Simulation summary

ordered MgS$_{0.875}$Se$_{0.125}$ [No. 156], ε_[1$\bar{1}$00] = +1%, uniaxial / SevenNet-l3i5 (machine-learned potential) / volume per atom: 23.7 Å3/atom
RuPdGe$_2$ [No. 31] / RPBE / E$_{form}$: -0.35 eV/atom
AuGaF4 [Cmmm] / r²SCAN+D3(BJ)-ATM (remark: doubtful) / m$_h$* (harmonic average over directions): 1.848 m_e
Zr$_3$GeO$_8$ [No. 65] / MACE-MPA-0 (machine-learned potential) (remark: without LO-TO splitting) / top zone-centre optical mode: 737 cm^-1
BiIn$_2$GaO$_6$ [No. 146] / MACE-MPA-0 (machine-learned potential) / bulk modulus B: 143 GPa
ordered CdS$_{0.75}$Se$_{0.25}$ [No. 160] / PBE+SOC / effective mass of electrons: 0.10 m_e
Ge$_3$C [No. 156] / GGA-PBE / lattice constant a: 3.662 Å / lattice constant c: 12.23 Å / ρ: 5.375 g/cm3 / nearest-neighbor distance averaged over all atoms: 2.166 Å / shortest C nearest-neighbour distance: 2.007 Å / distance from C to its farthest first-shell neighbor: 2.194 Å
BaSrZr2O6 [Amm2], +2.4% uniaxial strain along [001], other dimensions held / GGA-PBEsol (remark: doubtful) / m$_h$* (harmonic average over directions): 1.470 m_e
CuPt-ordered InAs$_{0.5}$Sb$_{0.5}$ / GGA-PBE (remark: doubtful) / density of electronic states g(E) within roughly 0.2 eV on either side of the Fermi level: 0.031 states/eV per atom
ordered Cd$_{0.5}$Hg$_{0.5}$Se [No. 123], Amm2 starting geometry / SevenNet-l3i5 (machine-learned potential) / volume per atom: 24.2 Å3/atom
ordered SnHf$_{0.5}$Zr$_{0.5}$O$_3$ [No. 99] / SevenNet-0 (machine-learned potential) / min. optical phonon freq. at Γ (imag. as negative): -102.4 cm^-1
GaS, sheet, -0.8% uniaxial strain along a shortest lattice vector / GGA-PBEsol / ionization potential: 6.25 eV
CaGa2As2 [R-3m] / GGA-PBE / lattice constant a: 4.036 Å / lattice constant c: 25.23 Å / ρ: 4.610 g/cm3 / nearest-neighbor distance averaged over all atoms: 2.615 Å; vs measured: CaGa2As2 (trigonal): density 4.793 g/cm³ (200 K, calculated from X-ray cell)
PbSrZr$_2$O$_6$ [No. 65] / GGA-PBEsol / G$_H$: 88.30 GPa / VRH Young's modulus: 223.6 GPa / isotropic Poisson ratio (VRH): 0.266 / isotropic aggregate V$_P$: 6.354 km/s / isotropic aggregate V$_S$: 3.588 km/s
Pb$_2$FeTaO$_6$ [No. 225], ε_[111] = +2%, uniaxial / r²SCAN0 (remark: not the ground state) / calculated VBM–CBM gap: 4.17 eV
NiAg3 [P4/mmm], -1.5% uniaxial strain along [110] / EAM (force field) / strain energy: 0.667 meV atom⁻¹ / uniaxial stress (+ tensile, − compressive): -0.878 GPa
MnPd$_2$ [No. 62], ε_[001] = +1%, uniaxial / GGA-PBEsol / distance from Pd to its farthest first-shell neighbor: 2.778 Å / ⟨ε$_⊥$⟩: -0.309 %
Cd$_3$In [No. 221] / GGA-PBEsol / calculated VBM–CBM gap: 0.00 eV
CsAgMoS4 [F-43m] / vdW-DF-cx / calculated direct band gap: 1.807 eV
WMoN [No. 109] / GGA-PBEsol / lattice constant a: 4.238 Å / lattice constant c: 7.920 Å / ρ: 13.72 g/cm3 / nearest-neighbor distance averaged over all atoms: 2.088 Å / shortest N nearest-neighbour distance: 2.087 Å / distance from N to its farthest first-shell neighbor: 2.122 Å
ReWS4 [P-6m2] / GGA-PBE / density of electronic states g(E) within roughly 0.2 eV on either side of the Fermi level: 0.583 states/eV per atom
ordered Hf$_{0.5}$Ti$_{0.5}$O$_2$ [No. 7] / GGA-PBEsol / calculated VBM–CBM gap: 2.84 eV; vs measured: Hf0.5Ti0.5O2 (orthorhombic, Pbcn): optical gap 3.42 eV (film, annealed, indirect allowed transition, XPS Hf:Ti 0.38:0.62, optical absorption)
Rb2LiBiCl6 [P4/mmm], on the lattice of Cs2LiBiCl6 / DFT-LDA / nearest-neighbor distance averaged over all atoms: 2.734 Å / mean Rb-site bond distance (CN = 17): 3.851 Å
Hf$_2$ZrNbO$_8$ [No. 160] / GGA-PBEsol / E$_{form}$: -3.29 eV/atom